Calculated properties

- Mn2FeSn [Cmcm, No. 63]: DFT (r2SCAN) density of states N(E) averaged over approximately EF ± 0.4 eV 0.775 states/eV per atom, near-EF spin polarization -16.70 %, highest spin moment of any atom 2.937 μB
- Y3Si2 [P4/mbm], Al substituting for Si, 25% Al: HSEsol density of states N(E) averaged over approximately EF ± 0.4 eV 0.613 states/eV per atom
- HfZrVS6 [R3]: DFT (PBEsol) density of states N(E) averaged over approximately EF ± 0.4 eV 0.427 states/eV per atom, near-EF spin polarization 84.13 %, highest spin moment of any atom 1.256 μB
- FePt4Ni3 [I4/mmm], neutral Pt-on-Fe antisite, 32-atom cell: SOGGA density of states N(E) averaged over approximately EF ± 0.4 eV 1.286 states/eV per atom, near-EF spin polarization -31.39 %, total magnetic moment per cell 23.32 μB, highest spin moment of any atom 3.123 μB
- Lu4Ru7Ge6 [Im-3m]: DFT (r2SCAN) density of states N(E) averaged over approximately EF ± 0.4 eV 0.713 states/eV per atom
- Ca6Ag16N [Im-3m], neutral Ca interstitial, 46-atom cell: DFT (PBEsol) density of states N(E) averaged over approximately EF ± 0.4 eV 0.379 states/eV per atom
- VMn3Se6 [R3, No. 146]: DFT (PBEsol) (remark: not the ground state; doubtful) density of states N(E) averaged over approximately EF ± 0.4 eV 0.777 states/eV per atom, near-EF spin polarization -15.12 %, highest spin moment of any atom 2.905 μB
- SrTa2Nb2O6 [P4/mmm], neutral O vacancy (2-fold site), 33-atom cell: DFT (PBEsol) density of states N(E) averaged over approximately EF ± 0.4 eV 0.315 states/eV per atom
- B2 CoGa, In atom occupying a Ga lattice site (In_Ga), 1 in 16: DFT (r2SCAN) density of states N(E) averaged over approximately EF ± 0.4 eV 0.604 states/eV per atom
- ZrNbAl4 [F-43m], neutral Nb vacancy, 24-atom cell: revTPSS density of states N(E) averaged over approximately EF ± 0.4 eV 0.532 states/eV per atom
- SnGe2Si4 [P1, No. 1], Sb atom occupying a Ge lattice site (Sb_Ge) (site 3 of 4), 1 in 8: DFT (PBEsol) density of states N(E) averaged over approximately EF ± 0.4 eV 0.216 states/eV per atom
- Ag3O4 [P21/c]: vdW-DF-C09 density of states N(E) averaged over approximately EF ± 0.4 eV 0.479 states/eV per atom
- AuCu2Sn3 [P63/mmc, No. 194], neutral vacancy on the Au sublattice (V_Au), 36-atom cell: vdW-DF2 density of states N(E) averaged over approximately EF ± 0.4 eV 0.346 states/eV per atom
- Sr2Ca6Ir [Fm-3m]: optB88-vdW density of states N(E) averaged over approximately EF ± 0.4 eV 0.906 states/eV per atom
- tetragonal FeSi2, Sc atom occupying a Fe lattice site (Sc_Fe), 25% Sc: hybrid DFT (HSE06) density of states N(E) averaged over approximately EF ± 0.4 eV 0.155 states/eV per atom, near-EF spin polarization 79.68 %, total magnetic moment per cell 4.991 μB, highest spin moment of any atom 2.178 μB
- MgHfPtZn [F-43m, No. 216]: SG4 density of states N(E) averaged over approximately EF ± 0.4 eV 0.410 states/eV per atom
- In5Ga2Te5Se2 [Cm], Al substituting for In (site 4 of 5), 1 in 15: SOGGA density of states N(E) averaged over approximately EF ± 0.4 eV 0.404 states/eV per atom
- ordered Ge1.5Si1.5C2 [C2, No. 5], Sb atom occupying a Si lattice site (Sb_Si) (site 3 of 3), 1 in 15: r2SCAN+SOC density of states N(E) averaged over approximately EF ± 0.4 eV 0.106 states/eV per atom
- Ru2PtGa4 [I4/mmm], Ni substituting for Pt, 1 in 4: hybrid DFT (HSE06) density of states N(E) averaged over approximately EF ± 0.4 eV 0.278 states/eV per atom
- NbMo5 [C2/m, No. 12], Ta atom occupying a Nb lattice site (Ta_Nb), 1 in 6: r2SCAN+SOC density of states N(E) averaged over approximately EF ± 0.4 eV 0.537 states/eV per atom
- TiTa3Mo4 [P4/mmm, No. 123], Zr atom occupying a Ta lattice site (Zr_Ta) (site 2 of 3), 1 in 12: r2SCAN+SOC density of states N(E) averaged over approximately EF ± 0.4 eV 1.034 states/eV per atom
- BaCu2GaS4 [I-42m, No. 121], neutral C interstitial defect (C_i), 32-atom cell: r2SCAN+SOC density of states N(E) averaged over approximately EF ± 0.4 eV 0.329 states/eV per atom
- TaIr [Pmma, No. 51], vanadium atom occupying an Ir lattice site (site 2 of 2), 16.7% V: DFT (r2SCAN) density of states N(E) averaged over approximately EF ± 0.4 eV 0.673 states/eV per atom
- ZrFe4Au [F-43m, No. 216]: DFT (PBEsol) density of states N(E) averaged over approximately EF ± 0.4 eV 0.929 states/eV per atom, near-EF spin polarization -33.93 %, highest spin moment of any atom 1.964 μB